{"formula": "P-6m2 WN (10-10)/Ia-3 Mg3P2 (110) interface", "xc": "r2SCAN+rVV10", "shortest film–substrate distance [Å]": 2.10, "interface dipole [eV]": 1.04}
{"formula": "P4_132 Nb3Al2C (100)/Pna2_1 CdP2 (010) interface", "xc": "r2SCAN+rVV10", "shortest film–substrate distance [Å]": 2.36, "interface dipole [eV]": 0.448}
{"formula": "Fm-3m Al (111)/P6_3/mmc MoSe2 (0001) interface", "xc": "r2SCAN+rVV10", "shortest film–substrate distance [Å]": 3.14, "interface dipole [eV]": -0.353}
{"formula": "P6_3/mmc AuSn (10-10)/Fm-3m NiO (100) interface", "xc": "r2SCAN+rVV10", "shortest film–substrate distance [Å]": 2.17, "interface dipole [eV]": 0.453}
{"formula": "Pm-3m HfRu(110) on P212121 Ag2SiO3(010)", "xc": "r2SCAN+rVV10", "shortest film–substrate distance [Å]": 2.12, "interface dipole [eV]": -1.03}
{"formula": "Pm-3m PrHg (110)/Pm-3m SrTiO3 (110) interface", "xc": "r2SCAN+rVV10", "shortest film–substrate distance [Å]": 2.40, "interface dipole [eV]": -0.540}
{"formula": "Fd-3m C (110)/R-3m B6O (01-12) interface", "xc": "r2SCAN+rVV10", "shortest film–substrate distance [Å]": 1.54}
{"formula": "P6_3/mmc Tm (10-10)/Fm-3m BaTe (100) interface", "xc": "r2SCAN+rVV10", "shortest film–substrate distance [Å]": 3.27, "interface dipole [eV]": 0.920}
{"formula": "I4/mmm In (101)/R-3m RbYS2 (10-14) interface", "xc": "r2SCAN+rVV10", "shortest film–substrate distance [Å]": 2.69, "interface dipole [eV]": 1.18}
{"formula": "P6/mmm LaCu2 (10-11)/Fm-3m NaBr (100) interface", "xc": "r2SCAN+rVV10", "shortest film–substrate distance [Å]": 3.02, "interface dipole [eV]": 0.709}
{"formula": "Pm-3m TmTl (110)/P4mm PbTiO3 (100) interface", "xc": "r2SCAN+rVV10", "shortest film–substrate distance [Å]": 2.23, "interface dipole [eV]": 0.479}
{"formula": "Im-3m Na(110) on Pnma YCuS2(100)", "xc": "r2SCAN+rVV10", "shortest film–substrate distance [Å]": 2.69, "interface dipole [eV]": -0.812}
{"formula": "P4/mmm CoPt (100)/R-3 SbI3 (01-12) interface", "xc": "r2SCAN+rVV10", "shortest film–substrate distance [Å]": 2.61, "interface dipole [eV]": -0.0353}
{"formula": "R-3m NaTlO2 (10-14)/P3_221 SiO2 (01-11) interface", "xc": "r2SCAN+rVV10", "shortest film–substrate distance [Å]": 1.60}
{"formula": "Pm-3m TbMg (111)/I4/mcm CsN3 (110) interface", "xc": "r2SCAN+rVV10", "shortest film–substrate distance [Å]": 2.32, "interface dipole [eV]": 3.16}
{"formula": "Fm-3m Al (111)/I4/mmm KAgO (101) interface", "xc": "r2SCAN+rVV10", "shortest film–substrate distance [Å]": 1.71, "interface dipole [eV]": 2.40}
{"formula": "Pa-3 PdAs2 (100)/P-4m2 CdZnTe2 (100) [zincblende (110)] interface", "xc": "r2SCAN+rVV10", "shortest film–substrate distance [Å]": 2.44, "interface dipole [eV]": 0.167}
{"formula": "Fm-3m Pt(100) on I4/mmm OsAl2(001)", "xc": "r2SCAN+rVV10", "shortest film–substrate distance [Å]": 2.39, "interface dipole [eV]": 2.04}
{"formula": "Pm-3m Sc3InN (110)/Pbam Bi2Al4O9 (010) interface", "xc": "r2SCAN+rVV10", "shortest film–substrate distance [Å]": 1.91, "interface dipole [eV]": 0.0963}
{"formula": "Fm-3m ZrB12 (110)/R-3m TlSbTe2 (10-14) interface, coincidence cell 3", "xc": "r2SCAN+rVV10", "shortest film–substrate distance [Å]": 2.19}
{"formula": "C2/c Cu6Sn5 (001)/C2/c Y2SiO5 (20-1) interface", "xc": "r2SCAN+rVV10", "shortest film–substrate distance [Å]": 1.94, "interface dipole [eV]": 0.858}
{"formula": "Fm-3m Au (110)/R-3m RbYS2 (10-14) interface", "xc": "r2SCAN+rVV10", "shortest film–substrate distance [Å]": 2.42, "interface dipole [eV]": 2.04}
{"formula": "C2 Ni5Ge3 (001)/F-43m BP (111)B interface", "xc": "r2SCAN+rVV10", "shortest film–substrate distance [Å]": 1.94, "interface dipole [eV]": -0.557}
{"formula": "Pm-3m TiIr3 (110)/I-42d CuGaSe2 (110) interface", "xc": "r2SCAN+rVV10", "shortest film–substrate distance [Å]": 2.37, "interface dipole [eV]": 0.0316}